First-principles data

Q: What does r2SCAN give for a neutral Zn vacancy (site 1 of 3) in Sr4Zn3Ge [Pmm2] (32-atom cell)?
A: The near-Fermi-level density of states (DOS, window half-width ≈ 0.4 eV) is 0.680 states/eV per atom.